At the ωB97M-V/SMD//B3LYP-D4 level, the aqueous cleavage of the Si-As bond of SiH2(OH)-AsH2 (a cluster model of arsenic-doped silicon) by F⁻ (3 further explicit waters, etchant at 1 mol/L, associative path) (remark: this method missed its lab check) shows an electronic energy of the reactant complex relative to the separated reactants of -43.2 kJ/mol, an electronic energy of the first transition state relative to the separated reactants (Si-F forms) of -28.5 kJ/mol, an electronic energy of the first intermediate relative to the separated reactants (adduct) of -42.2 kJ/mol, an electronic energy of the second transition state relative to the separated reactants (Si-As breaks) of -35.9 kJ/mol, an electronic energy of the second intermediate relative to the separated reactants (with the bond broken and a new group on the center) of -42.9 kJ/mol and an electronic energy of the third transition state relative to the separated reactants (H transfer) of -23.9 kJ/mol.
At the ωB97M-V/SMD//B3LYP-D4 level, solution-phase Ge–H scission by HF (germanium model cluster GeH(GeH₃)₂–H, water as solvent) (explicit solvation by 4 extra waters, 1 molar etchant, direct channel, not via an adduct) (remark: this method missed its lab check) shows an electronic energy of the reactant complex relative to the separated reactants of -29.0 kJ/mol, an electronic energy of the transition state relative to the separated reactants (Ge-F forms, Ge-H breaks and 5 H transfers) of 90.1 kJ/mol and an electronic energy of the product complex relative to the separated reactants of -18.0 kJ/mol.
According to ωB97M-V/SMD//B3LYP-D4, the reaction of SiF₃-NHSiH₃ (Si3N4 cluster model) with two HF in water to break the Si–N bond (microsolvated by 3 additional H2O, c(preassociated etchant) = 1 mol/L, associative path) (remark: this method missed its lab check) has an electronic energy of the reactant complex relative to the separated reactants of -21.6 kJ/mol, an electronic energy of the first transition state relative to the separated reactants (Si-F forms and H transfer) of -23.3 kJ/mol, an electronic energy of the first intermediate relative to the separated reactants (adduct) of -62.1 kJ/mol, an electronic energy of the second transition state relative to the separated reactants (H transfer) of -59.8 kJ/mol, an electronic energy of the second intermediate relative to the separated reactants (adduct) of -83.9 kJ/mol and an electronic energy of the third transition state relative to the separated reactants (Si-F forms and H transfer) of -79.5 kJ/mol.
At the ωB97M-V/SMD//B3LYP-D4 level, acid hydrolysis of the Sn–O bond in the SnO₂ cluster model Sn(OH)₃-OSn(OH)₃ by aqueous H₃O⁺ (reactants plus 2 explicit H2O, etchant conc. 1 M, hydrolysis route) (remark: this method missed its lab check; includes the metal's uptake of water; the metal may hold too few waters; forms with a further bridge, which can be much lower, were left out) shows an electronic energy of the reactant complex relative to the separated reactants of -156.1 kJ/mol, an electronic energy of the transition state relative to the separated reactants (Sn-O breaks) of -107.4 kJ/mol and an electronic energy of the product complex relative to the separated reactants of -110.4 kJ/mol.
According to ωB97M-V/SMD//B3LYP-D4, Al–N bond cleavage in Al(OH)₂(H₂O)-NHAl(OH)₂(H₂O) (AlN cluster model) by HF₂⁻ and NH₄⁺ in aqueous solution (explicit solvation by 3 extra waters, 1 molar etchant in preassociated form, bond from metal to entering group formed first) (remark: this method missed its lab check; includes the metal's uptake of water; the metal may hold too few waters; forms with a further bridge, which can be much lower, were left out) has an electronic energy of the reactant complex relative to the separated reactants of -90.3 kJ/mol, an electronic energy of the first transition state relative to the separated reactants (Al-F forms and H transfer) of -63.9 kJ/mol, an electronic energy of the first intermediate relative to the separated reactants (with the bond whole and a new group other than water on the metal) of -130.4 kJ/mol, an electronic energy of the second transition state relative to the separated reactants (Al-F forms) of -101.3 kJ/mol, an electronic energy of the second intermediate relative to the separated reactants (with the bond whole and a new group other than water on the metal) of -161.5 kJ/mol and an electronic energy of the third transition state relative to the separated reactants (Al-N breaks) of -109.0 kJ/mol.
At the ωB97M-V/SMD//B3LYP-D4 level, Ge–S bond cleavage in GeH₂(OH)-SGeH₃ (a cluster model of GeS₂) by HBr in aqueous solution (extra explicit H2O: 3, etchant: 1 mol/L, preassociated, pathway: direct, no adduct) (remark: this method missed its lab check) shows an electronic energy of the reactant complex relative to the separated reactants of -43.4 kJ/mol, an electronic energy of the transition state relative to the separated reactants (Ge-Br forms, Ge-S breaks and H transfer) of 34.2 kJ/mol and an electronic energy of the product complex relative to the separated reactants of -12.9 kJ/mol.
According to ωB97M-V/SMD//B3LYP-D4, the rupture of the silicon–silicon bond in a Si(OH)₃-SiH₃ cluster representing silicon by HF together with H₃O⁺ in aqueous medium (microsolvated by 3 additional H2O, c(preassociated etchant) = 1 mol/L, associative path) (remark: this method missed its lab check) has an electronic energy of the reactant complex relative to the separated reactants of -39.6 kJ/mol, an electronic energy of the first transition state relative to the separated reactants (Si-F forms and H transfer) of -14.1 kJ/mol, an electronic energy of the intermediate relative to the separated reactants (adduct) of -24.0 kJ/mol, an electronic energy of the second transition state relative to the separated reactants (Si-Si breaks and 2 H transfers) of 21.6 kJ/mol and an electronic energy of the product complex relative to the separated reactants of -176.4 kJ/mol.
According to ωB97M-V/SMD//B3LYP-D4, the aqueous cleavage of the Si-N bond of SiF2-NH in the ring SiF2NH(SiH2NH)2 (a cluster model of silicon nitride) by HF with H3O⁺ (3 further explicit waters, etchant at 1 mol/L, its parts already together, associative path) (remark: this method missed its lab check) has an electronic energy of the reactant complex relative to the separated reactants of -42.1 kJ/mol, an electronic energy of the first transition state relative to the separated reactants (Si-F forms and H transfer) of -31.5 kJ/mol, an electronic energy of the first intermediate relative to the separated reactants (adduct) of -78.6 kJ/mol, an electronic energy of the second transition state relative to the separated reactants (2 H transfers) of -55.4 kJ/mol, an electronic energy of the second intermediate relative to the separated reactants (adduct) of -99.6 kJ/mol and an electronic energy of the third transition state relative to the separated reactants (Si-N breaks) of -80.5 kJ/mol.
At the ωB97M-V/SMD//B3LYP-D4 level, Si–O bond cleavage in Si(OH)₃-OSiH₃ (a cluster model of SiO₂) by HCl in aqueous solution (microsolvated by 3 additional H2O, c(preassociated etchant) = 1 mol/L, associative path) (remark: this method missed its lab check) shows an electronic energy of the reactant complex relative to the separated reactants of -49.0 kJ/mol, an electronic energy of the first transition state relative to the separated reactants (Si-Cl forms and 2 H transfers) of 20.0 kJ/mol, an electronic energy of the second transition state relative to the separated reactants (Si-O breaks) of 23.4 kJ/mol and an electronic energy of the product complex relative to the separated reactants of 0.6 kJ/mol.
At the ωB97M-V/SMD//B3LYP-D4 level, the cleavage of the Si–O bond by aqueous F⁻ in the Si(OH)₃-OSiH₃ cluster model of SiO₂ (1 further explicit water, etchant at 1 mol/L, associative path) (remark: this method missed its lab check; with so few waters the separated reactants lie too high, so the etchant seems too reactive) shows an electronic energy of the reactant complex relative to the separated reactants of -64.6 kJ/mol, an electronic energy of the first transition state relative to the separated reactants (Si-F forms) of -54.2 kJ/mol, an electronic energy of the intermediate relative to the separated reactants (adduct) of -73.9 kJ/mol, an electronic energy of the second transition state relative to the separated reactants (Si-O breaks) of -33.3 kJ/mol and an electronic energy of the product complex relative to the separated reactants of -47.2 kJ/mol.
At the ωB97M-V/SMD//B3LYP-D4 level, hydrolytic cleavage of the germanium–sulfur bond of the GeS₂ model compound GeH₂(OH)-SGeH₃ by H2O in an aqueous medium (neat H₂O, associative path, 3 added explicit H₂O) (remark: this method missed its lab check) shows an electronic energy of the reactant complex relative to the separated reactants of -33.0 kJ/mol, an electronic energy of the first transition state relative to the separated reactants (Ge-O forms and 3 H transfers) of 49.4 kJ/mol, an electronic energy of the intermediate relative to the separated reactants (adduct) of 39.9 kJ/mol and an electronic energy of the product complex relative to the separated reactants of -1.7 kJ/mol.
According to ωB97M-V/SMD//B3LYP-D4, the aqueous cleavage of the Si-N bond of Si(OPO(OH)2)(OH)2-NHSiH3 (a cluster model of nitride in phosphoric acid) by HF (plus 3 explicit H2O, etchant conc. 1 M, proceeding associatively) (remark: this method missed its lab check) has an electronic energy of the reactant complex relative to the separated reactants of -64.4 kJ/mol, an electronic energy of the first transition state relative to the separated reactants (Si-F forms) of -54.0 kJ/mol, an electronic energy of the intermediate relative to the separated reactants (adduct) of -111.9 kJ/mol, an electronic energy of the second transition state relative to the separated reactants (Si-N breaks) of -91.9 kJ/mol and an electronic energy of the product complex relative to the separated reactants of -143.5 kJ/mol.
At the ωB97M-V/SMD//B3LYP-D4 level, the cleavage of the Ge–O bond by aqueous HF₂⁻ in the GeCl(OH)₂-OGeH₃ cluster model of GeO₂ (plus 3 explicit H2O, etchant conc. 1 M, proceeding associatively) (remark: this method missed its lab check) shows an electronic energy of the reactant complex relative to the separated reactants of -58.5 kJ/mol, an electronic energy of the first transition state relative to the separated reactants (Ge-F forms) of -46.8 kJ/mol, an electronic energy of the first intermediate relative to the separated reactants (adduct) of -79.3 kJ/mol, an electronic energy of the second transition state relative to the separated reactants (H transfer) of -53.3 kJ/mol, an electronic energy of the second intermediate relative to the separated reactants (adduct) of -61.5 kJ/mol and an electronic energy of the third transition state relative to the separated reactants (Ge-O breaks) of -39.8 kJ/mol.
According to ωB97M-V/SMD//B3LYP-D4, the aqueous oxidation of the Ge-Ge bond of GeH(GeH3)(SiH3)-GeH3 (a cluster model of SiGe) by peracetic acid (extra explicit H2O: 3, etchant: 1 mol/L, mechanism: one-step oxidation) (remark: this method missed its lab check) has an electronic energy of the reactant complex relative to the separated reactants of -35.9 kJ/mol and an electronic energy of the product complex relative to the separated reactants of -383.4 kJ/mol.
At the ωB97M-V/SMD//B3LYP-D4 level, the aqueous cleavage of the Si-P bond of SiH2(OH)-PH2 (a cluster model of phosphorus-doped silicon) by HF2⁻ (plus 3 explicit H2O, etchant conc. 1 M, proceeding associatively) (remark: this method missed its lab check) shows an electronic energy of the reactant complex relative to the separated reactants of -33.2 kJ/mol, an electronic energy of the intermediate relative to the separated reactants (adduct) of -26.5 kJ/mol, an electronic energy of the second transition state relative to the separated reactants (Si-P breaks and H transfer) of -12.5 kJ/mol and an electronic energy of the product complex relative to the separated reactants of -137.3 kJ/mol.
At the ωB97M-V/SMD//B3LYP-D4 level, the Si(NH₂)₃-NH₂ + HF reaction in water (Si–N bond breaking, silicon nitride cluster model) (plus 3 explicit H2O, etchant conc. 1 M, proceeding associatively) (remark: this method missed its lab check) shows an electronic energy of the reactant complex relative to the separated reactants of -62.5 kJ/mol, an electronic energy of the first transition state relative to the separated reactants (Si-F forms) of -51.9 kJ/mol, an electronic energy of the intermediate relative to the separated reactants (adduct) of -116.7 kJ/mol, an electronic energy of the second transition state relative to the separated reactants (Si-N breaks) of -83.3 kJ/mol and an electronic energy of the product complex relative to the separated reactants of -162.6 kJ/mol.
At the ωB97M-V/SMD//B3LYP-D4 level, the reaction in which water, assisted by HF, cleaves the B–F bond of [B(OH)F₂-F]⁻ in aqueous solution (3 additional explicit water molecules, 1 M etchant, dissociative pathway) (remark: this method missed its lab check) shows an electronic energy of the reactant complex relative to the separated reactants of -35.0 kJ/mol, an electronic energy of the first transition state relative to the separated reactants (B-F breaks and H transfer) of 23.3 kJ/mol, an electronic energy of the intermediate relative to the separated reactants (with the bond broken and nothing in its place) of 24.9 kJ/mol and an electronic energy of the product complex relative to the separated reactants of -8.5 kJ/mol.
At the ωB97M-V/SMD//B3LYP-D4 level, the hydrolytic scission of the Si–N linkage of Si(NH₂)₂(OH)-NHSiH₃, a molecular model of silicon nitride, facilitated by F⁻ in aqueous medium (plus 3 explicit H2O, etchant conc. 1 M, proceeding associatively) (remark: this method missed its lab check) shows an electronic energy of the reactant complex relative to the separated reactants of -54.4 kJ/mol, an electronic energy of the first transition state relative to the separated reactants (Si-O forms) of -0.2 kJ/mol, an electronic energy of the first intermediate relative to the separated reactants (adduct) of -11.0 kJ/mol, an electronic energy of the second transition state relative to the separated reactants (2 H transfers) of 1.0 kJ/mol, an electronic energy of the second intermediate relative to the separated reactants (adduct) of -75.5 kJ/mol and an electronic energy of the third transition state relative to the separated reactants (H transfer) of -20.4 kJ/mol.
At the ωB97M-V/SMD//B3LYP-D4 level, Ge–Si oxidation by HO₂⁻(aq) in SiGe modeled as the Ge(SiH₃)₂F-SiH₃ cluster (with 3 extra water molecules treated explicitly, 1 mol L⁻¹ etchant, oxidation via a multistep mechanism) (remark: this method missed its lab check) shows an electronic energy of the reactant complex relative to the separated reactants of -42.6 kJ/mol, an electronic energy of the first intermediate relative to the separated reactants (with the bond whole) of -66.6 kJ/mol, an electronic energy of the second transition state relative to the separated reactants (Ge-Si breaks) of -53.4 kJ/mol, an electronic energy of the second intermediate relative to the separated reactants (with the bond broken and nothing in its place) of -82.9 kJ/mol, an electronic energy of the third transition state relative to the separated reactants (Ge-O forms and O-O breaks) of -32.7 kJ/mol and an electronic energy of the product complex relative to the separated reactants of -528.7 kJ/mol.
According to ωB97M-V/SMD//B3LYP-D4, Si–O bond breaking in Si(OH)₃-OAl(OH)₂(H₂O) (a cluster representing aluminum silicate) via H₃O⁺-assisted hydrolysis in water (plus 3 explicit H2O, etchant conc. 1 M, proceeding associatively) (remark: this method missed its lab check; includes the metal's uptake of water; the metal may hold too few waters; forms with a further bridge, which can be much lower, were left out) has an electronic energy of the reactant complex relative to the separated reactants of -88.1 kJ/mol, an electronic energy of the first transition state relative to the separated reactants (Si-O forms and 2 H transfers) of -23.7 kJ/mol, an electronic energy of the first intermediate relative to the separated reactants (adduct) of -29.6 kJ/mol, an electronic energy of the second transition state relative to the separated reactants (H transfer) of -11.6 kJ/mol, an electronic energy of the second intermediate relative to the separated reactants (adduct) of -27.8 kJ/mol and an electronic energy of the third transition state relative to the separated reactants (Si-O breaks) of -18.5 kJ/mol.
According to ωB97M-V/SMD//B3LYP-D4, the cleavage by aqueous H₃PO₄ of the Si–O bond in the PSG cluster model Si(OH)₃-OPO(OH)₂ (plus 3 explicit H2O, etchant conc. 1 M, proceeding associatively) (remark: this method missed its lab check) has an electronic energy of the reactant complex relative to the separated reactants of -78.0 kJ/mol, an electronic energy of the first transition state relative to the separated reactants (Si-O forms) of -56.1 kJ/mol, an electronic energy of the intermediate relative to the separated reactants (adduct) of -58.6 kJ/mol, an electronic energy of the second transition state relative to the separated reactants (Si-O breaks) of -48.6 kJ/mol and an electronic energy of the product complex relative to the separated reactants of -74.4 kJ/mol.
According to ωB97M-V/SMD//B3LYP-D4, the cleavage of the Si-N bond in SiF₃-NHSiH₃ (Si3N4 cluster model) by aqueous HF in the presence of H₃PO₄ (microsolvated by 3 additional H2O, c(preassociated etchant) = 1 mol/L, associative path) (remark: this method missed its lab check) has an electronic energy of the reactant complex relative to the separated reactants of -22.7 kJ/mol, an electronic energy of the first transition state relative to the separated reactants (Si-F forms and H transfer) of -14.3 kJ/mol, an electronic energy of the first intermediate relative to the separated reactants (adduct) of -65.5 kJ/mol, an electronic energy of the second transition state relative to the separated reactants (H transfer) of -52.4 kJ/mol, an electronic energy of the second intermediate relative to the separated reactants (adduct) of -85.9 kJ/mol and an electronic energy of the third transition state relative to the separated reactants (Si-O forms) of -80.0 kJ/mol.
At the ωB97M-V/SMD//B3LYP-D4 level, the aqueous cleavage of the Si-N bond of Si(OH)2-NH in the ring Si(OH)2NH(SiH2NH)2 (a cluster model of silicon nitride) by F⁻ (plus 3 explicit H2O, etchant conc. 1 M, proceeding associatively) (remark: this method missed its lab check) shows an electronic energy of the reactant complex relative to the separated reactants of -56.4 kJ/mol, an electronic energy of the first transition state relative to the separated reactants (Si-F forms) of -36.2 kJ/mol, an electronic energy of the first intermediate relative to the separated reactants (adduct) of -44.3 kJ/mol, an electronic energy of the second transition state relative to the separated reactants (H transfer) of -5.2 kJ/mol, an electronic energy of the second intermediate relative to the separated reactants (adduct) of -21.4 kJ/mol and an electronic energy of the third transition state relative to the separated reactants (Si-N breaks and H transfer) of -15.8 kJ/mol.
At the ωB97M-V/SMD//B3LYP-D4 level, the aqueous cleavage of the Ge-S bond of Ge(OH)3-SGeH3 (a cluster model of sulfur-passivated germanium) by H3PO4 (3 further explicit waters, etchant at 1 mol/L, associative path) (remark: this method missed its lab check) shows an electronic energy of the reactant complex relative to the separated reactants of -46.0 kJ/mol, an electronic energy of the first transition state relative to the separated reactants (Ge-O forms and H transfer) of -8.8 kJ/mol, an electronic energy of the intermediate relative to the separated reactants (adduct) of -53.7 kJ/mol, an electronic energy of the second transition state relative to the separated reactants (Ge-S breaks and H transfer) of 20.5 kJ/mol and an electronic energy of the product complex relative to the separated reactants of -27.2 kJ/mol.